When an individual Ge atom on the (111) surface of Al is calculated with r2SCAN+rVV10, the distance to the closest Al atom at the transition state for the easiest surface hop is 2.47 Å, the height above the topmost atom of the clean surface at the saddle point of the lowest-barrier hop is 1.74 Å and the magnitude of the adatom's Hirshfeld spin moment at the transition state of the lowest-barrier hop is 0.00 μB. When the SiH3OCH(CH3)2 adsorbate on the Si/Ti-terminated Ti5Si3(0001) facet is calculated with RPBE//rev-vdW-DF2 (remark: the same calculation in rev-vdW-DF2 missed its lab check on binding energies; the program warned about an electronic state), the Gibbs free energy change on adsorption (harmonic) at 200 °C and 10 Pa is -0.29 eV, the Gibbs free energy change on adsorption (harmonic) at 300 °C and 10 Pa is 0.01 eV and the Gibbs free energy change on adsorption (harmonic) at 400 °C and 10 Pa is 0.31 eV. We ran r2SCAN with semicore states on a Ga atom (bonded to 5 O at 1.88 to 2.06 Å) in indium gallium oxide (amorphous, 1 In per 1 Ga) (quenched, defect-free, sample ID 8) (remark: such values missed their lab check; a learned potential made the glass; the sign means little, as η is near 1) and found that its ⁷¹Ga quadrupolar coupling constant C_Q is -17.5 MHz. We ran GGA-PBEsol on the band of the skeletal bend at C bonded to three C and Ru (2 modes per cell) at the reacting site after the step Ru(dmbd)(CO)3 → Ru(dmbd)(CO)2* + CO (dmbd = 2,3-dimethylbutadiene) on β-Si3N4(0001) covered with NH2 (6.0 nm⁻²) and NH (6.0 nm⁻²) (1.5 nm² surface cell) (remark: such values missed their lab check in r2SCAN+rVV10; the product may have lower forms) and found that its harmonic freq. (intensity-weighted avg.) is 431 cm⁻¹.